TiTaFe6 (P-6m2) was studied in r2SCAN meta-GGA, where its mass per unit volume equals 9.04 g/cm^3, its atomization energy per atom equals 5.00 eV/atom and its density of states at the Fermi level equals 0.74 per eV per atom.

Within r2SCAN meta-GGA, In2O3W (R-3, No. 148) is found to have a mass per unit volume of 7.25 g/cm^3, a formation energy ΔEcp relative to the most competing phases of 116 meV atom⁻¹ and an atomization energy per atom of 5.00 eV/atom.